Formula  Space group  Method  Distance to the next valence band [eV]
LiSmW₂O₈  P1̄, No. 2  r2SCAN  0.03
CsBa₂(N₃)₅  Pnma, No. 62  r2SCAN  0.00
Hf₂ON₂  P1, No. 1  r2SCAN  0.04
La₂Nd₂O₄Se₃  Amm2, No. 38  r2SCAN  0.01
Zr₂ON₂  P1, No. 1  r2SCAN  0.15
LiSc(CN₂)₂  Pbcn, No. 60  r2SCAN  0.00
Sr₂SF₂  P3̄m1, No. 164  r2SCAN  0.00
NaBaAsO₄  P3m1, No. 156  r2SCAN  0.29